Simulation summary

crystal, system, functional, remark, result
clean Cu(111), "ordered monolayer of the carboxylic acid C7H5F9O2 (R-COOH → RCOO* + ½ H2, R = 1H,1H,2H,2H-perfluorohexyl), 3.64 molecules/nm², 2 per cell", r2SCAN+rVV10 on rev-vdW-DF2 geometries, this kind of calculation missed its lab check; such changes were mostly too negative, work function difference (coated minus uncoated) 1.02 eV
clean Mo(110), "ordered monolayer of the thiol C11H24S (R-SH → RS* + ½ H2, R = undecyl), 4.09 molecules/nm², 2 per cell", BEEF-vdW on rev-vdW-DF2 geometries, this kind of calculation missed its lab check; such changes were mostly too negative, work function difference (coated minus uncoated) -1.70 eV
alpha-phase Al2O3 with a clean exposed (0001) plane, "ordered monolayer of the phosphonic acid C4H11O3P (R-PO(OH)2 → RPO3H* + H*, R = butyl, H* on a surface anion), 3.41 molecules/nm², 2 per cell", BEEF-vdW on rev-vdW-DF2 geometries, "this kind of calculation missed its lab check; such changes were mostly too negative; protons moved, so the layer isn't quite the equation's product; includes a rearrangement of the surface", "work function shift ΔΦ on coating (vacuum-level step, excluding band bending) -0.42 eV"
clean W(110), "ordered monolayer of the carboxylic acid C12H24O3 (R-COOH → RCOO* + ½ H2, R = 11-hydroxyundecyl), 3.54 molecules/nm², 1 per cell", rev-vdW-DF2, "this kind of calculation missed its lab check; such changes were mostly too negative; a carboxylate has bent over, and binds through its carbon too", work function difference (coated minus uncoated) -1.73 eV
bare (001) surface of the monoclinic polymorph of HfO2, "ordered monolayer of the sulfonic acid C12H26O3S (R-SO3H → RSO3* + H*, R = dodecyl, H* on a surface anion), 3.79 molecules/nm², 1 per cell", BEEF-vdW on rev-vdW-DF2 geometries, this kind of calculation missed its lab check; such changes were mostly too negative, "work function shift ΔΦ on coating (vacuum-level step, excluding band bending) -1.21 eV"